First-principles data

| Crystal | Symmetry | Functional | Remark | Energy relative to the I4/mmm (form 1) structure [meV/atom] |
|---|---|---|---|---|
| Pd3In | Pm-3m | LDA | doubtful: it includes the strain energy of another functional's geometry | 26.47 |